First-principles data

formula & system & functional & remark & s-channel spin population in the atom's projector augmented-wave sphere [electrons] & p-projected spin density integrated over the atomic PAW sphere [electrons] & d-orbital spin population in the atom's PAW sphere [electrons] \\
\hline
low-density a-InGaZnO4 (ρ = 5.24 g/cm³) & Zn atom (neighbours O at 1.88, 1.92, 2.07 and 2.18 Å; H at 1.74 Å; nearest metal Zn at 2.72 Å; 1.74 Å from the defect) at an O vacancy holding two H (charge +1; as two H on metals; the missing O was bonded to 2 In and 2 Zn; nearest metals In at 2.0 Å, In at 2.2 Å, Zn at 2.2 Å, Zn at 2.3 Å and Ga at 3.4 Å) & r2SCAN & a learned potential made the glass; this form is never the stable one in HSE06 & -0.012 & -0.001 & 0.086 \\